First-principles data

Within HSE06-D3(BJ)//r2SCAN+rVV10, the reaction Cl* + H* → HCl(g) (recombinative desorption) at two top atoms that face each other across a trough (Si-Cl and Si-H) on otherwise H-covered Si(110) (1.25 nm² cell) (remark: r2SCAN+rVV10 missed its lab check on barriers) is found to have a barrier height of 2.96 eV, a reverse activation energy from the adsorbed products of 0.10 eV and an overall energy barrier including desorption (largest rise from any state to a later one) of 3.13 eV. Sc_Zr in m-zirconia (charge 0, spin 1/2, about C1 symmetry, nucleus: O with 3 Zr at 2.05 to 2.21 Å, 2.7 Å from the atom with the most spin) was studied in HSE06 (remark: a lower, rearranged state exists), where its local p-channel spin population (PAW-sphere projection) equals 0.051 electrons. Within RPBE//r2SCAN+rVV10, the reaction O-H* + WF6 → O-WF5* + HF (first ligand exchange) on AlN (10-10) surface, OH:Al = 1:1 and H:N = 1:1 in the top layer, OH on Al and H on N (periodic surface cell, 0.93 nm²) (remark: r2SCAN+rVV10 missed its lab check on barriers) is found to have a transition-state energy relative to the separated reactants of 0.32 eV and a reverse activation energy from the adsorbed products of 0.34 eV. Within r2SCAN on r2SCAN+rVV10 geometries, a C atom (bonded to 2 H, C and S) of intact adsorbed EtSH on hydroxylated α-Al2O3(1-102), with 4.1 terminal OH and 4.1 bridging OH per nm² (coverage 0.82 per nm²) (remark: at best metastable, as a reacted form is lower) is found to have a C Bader charge (ground state) of -0.06 e, a net Bader charge of the core-ionized carbon atom, core-hole charge included of -1.08 e and an extra electrons in the adsorbate's Bader volumes with the core hole relative to the ground state (overestimate of charge transfer) of 0.16. Rh on Si's site in TiSi [Pnma] was studied in r²SCAN, where its net Bader charge of rhodium equals -1.80 e, its local magnetic moment on Rh equals 0 μ_B, its defect relaxation volume equals 5.3 Å³, its shortest rhodium-silicon distance equals 2.38 Å and its shortest rhodium-titanium distance equals 2.55 Å. Within HSE06, vanadium (V, which isn't a vacancy) on B's site in BN [F-43m] (charge 0, spin 1, about Td symmetry, nucleus: B with 4 N at 1.52 to 1.58 Å, 2.61 Å from the atom with the most spin, mean of 12 alike) (remark: in a test radical the isotropic part was over 25% off the all-electron value) is found to have a ¹¹B isotropic HFCC of 7.05 MHz and a dipolar hyperfine coupling T of ¹¹B (A∥ = a_iso + 2T) of 1.40 MHz. Within LAK on r2SCAN geometries, an In atom (bonded to 5 O; 3.55 Å from the defect) at an O vacancy with one H 3.9 Å away (charge -1; as H on metal; the missing O was bonded to 1 In, 2 Ga and 1 Zn; the metals nearest to the vacant site are Ga at 1.8 Å, In at 2.0 Å, In at 2.2 Å, Zn at 2.5 Å and In at 3.2 Å) in a-InGaZnO (In:Ga:Zn = 1:2:1) (remark: such values missed their lab check, which had only other elements; a learned potential made the glass; the structure isn't a minimum in HSE06; metals trap two of the electrons, and in HSE06 such forms are almost never as stable as charge +1) is found to have an indium-115 quadrupolar coupling C_Q of 310 MHz. Within HSE06+D3(BJ), an O dangling bond (backed by three Hf) with Cl in place of the O near the interface of amorphous HfO2 on monolayer WS2 (1.9 Å into the amorphous HfO2 from interface 1) (remark: one site in one model; shallow levels aren't counted) is found to have a charge state stable throughout the bandgap of single-layer WS2 of 0.00 e.